DFT results

ωB97X-D3(BJ) run on gaseous LaEt2(OH)⁻, doublet, anion of: diethyl(hydroxo)lanthanum finished: highest Hirshfeld spin population on one ethyl ligand = 0.06, integrated spin density on the OH ligand (Hirshfeld partitioning) = 0.01